First-principles data

Calculations on the initial uptake of (cyclopentadienyl)tris(dimethylamido)hafnium after the inhibitor 1,2,4-triazole (100 Pa; a layer with a one-molecule gap in each cell wherever it stays) on bare Cu(111) versus amorphous SiO2 with 4.1 OH per nm² (precursor at 10 Pa) with transition-state theory on optB88-vdW//r²SCAN+rVV10 (no better than guessing on published processes) (remark: r2SCAN+rVV10 missed its lab check on sticking probabilities; first steps on ideal surfaces, not a film's selectivity; one patch of a glass that a learned potential made; the slab has a lower form; this approach missed its lab check on selectivity; uptake on Cu(111) may be too high) yield a decadic logarithm of the uptake rate ratio r(Cu(111))/r(SiO$_{2}$) at 150 °C of 0.0 and a decadic logarithm of the uptake rate ratio r(Cu(111))/r(SiO$_{2}$) at 250 °C of -0.1.